r2SCAN meta-GGA gives CrTi in contact with a-HfSiO4 (remark: a learned potential made the glass; this method failed a lab check: effective work function on HfO₂) an effective work function of 4.126 eV.

r2SCAN meta-GGA gives Ta3Si on amorphous Al2O3 (remark: a learned potential made the glass; this method failed a lab check: effective work function on HfO₂) an effective work function of 3.914 eV.

r2SCAN meta-GGA gives largely disordered Ba3Ta on amorphous HfO2 (remark: a learned potential made the glass; this method failed its lab check) an effective work function of 3.462 eV.

r2SCAN meta-GGA gives crystalline HfNbN2 in contact with a-Al2O3 (remark: a learned potential made the glass; this method failed its lab check) an effective work function of 4.916 eV.